DFT results

According to DFT (LDA), monoclinic (P21/c) HfO2 with Gd on 6.25% of the cation sites, Ti on 3.12% of the cation sites and compensating vacancies on 1.56% of the O sites (stress-free, one quasi-random Hf29Gd2TiO63 cell) (remark: not checked against measurements) has a total energy relative to the ferroelectric orthorhombic phase (Pca21) of -41.7 meV per formula unit.